Computed values

When monoclinic Cs3NaO8 (C2/m, monoclinic) is calculated with HSE, the computed band gap is 0.00 eV.